* Al3Ir (space group P6_3/mmc), freestanding 1.93-nm-thick (0001)-oriented thin film, 15 atomic layers, both faces Al-terminated and cut 1.32 Å above the next Al/Ir layer: PBEsol on rescaled r2SCAN geometries largest atomic magnetic moment 0.11 μB, lowest atomic magnetic moment (negative if opposed to the largest) 0.00 μB, net sum of the atomic magnetic moments (per 20-atom cell) 0.44 μB
* HfN (space group Fm-3m), freestanding 1.75-nm-thick (110)-oriented thin film, 11 atomic layers: r2SCAN meta-GGA (remark: magnetic here, unlike the bulk, perhaps spuriously) largest atomic magnetic moment 0.37 μB, lowest atomic magnetic moment (negative if opposed to the largest) -0.02 μB, net sum of the atomic magnetic moments (per 22-atom cell) 0.73 μB
* Nb (space group Im-3m), cleavage on the (111) plane, cut between atomic planes 0.95 Å apart: r2SCAN meta-GGA (remark: r2SCAN probably overstates the clean faces' magnetism) largest atomic magnetic moment (at a rigid opening of 1.4 Å) 0.38 μB, largest atomic magnetic moment (at a rigid opening of 1.9 Å) 0.96 μB, largest atomic magnetic moment (at a rigid opening of 2.6 Å) 1.12 μB, largest atomic magnetic moment (at a rigid opening of 3.6 Å) 1.16 μB, largest atomic magnetic moment (rigidly separated, far apart) 1.17 μB
* TaC (space group Fm-3m), free-standing 0.79 nm diameter [110] nanowire, 14 atoms per repeat, as Ta7C7: PBEsol on rescaled r2SCAN geometries (remark: functionals differ widely on its moments) largest atomic magnetic moment 0.15 μB, lowest atomic magnetic moment (negative if opposed to the largest) -0.01 μB, net sum of the atomic magnetic moments (per 14-atom cell) 0.43 μB
* Hf (space group P6_3/mmc), (11-20) cleavage, cut between atomic planes 1.60 Å apart: r2SCAN meta-GGA (remark: r2SCAN probably overstates the clean faces' magnetism) largest atomic magnetic moment (at a rigid opening of 1.05 Å) 0.12 μB, largest atomic magnetic moment (at a rigid opening of 1.4 Å) 0.20 μB, largest atomic magnetic moment (at a rigid opening of 1.9 Å) 0.30 μB, largest atomic magnetic moment (at a rigid opening of 2.6 Å) 0.32 μB, largest atomic magnetic moment (at a rigid opening of 3.6 Å) 0.29 μB, largest atomic magnetic moment (rigidly separated, far apart) 0.29 μB